First-principles data

| formula | system | functional | remark | reaction energy per molecule (from the uncoated surface and the gas, negative if favourable) [eV] | reaction energy per area (from the uncoated surface and the gas, negative if favourable) [eV/nm²] | work function of the uncoated surface [eV] |
|---|---|---|---|---|---|---|
| bare Cu(111) substrate | ordered monolayer of the phosphonic acid C11H23O3P (R-PO(OH)2 → RPO3H* + ½ H2, R = undec-10-enyl), packing density 4.55 molecules/nm², 1 per supercell | rev-vdW-DF2 | not checked against measurements | -2.12 | -9.7 | 5.06 |